Computed values

Hf₄Pd₃Au [Pm, no. 6] by DFT (r2SCAN) -> mean distance from the Hf site to its 7 nearest neighbours 2.830 Å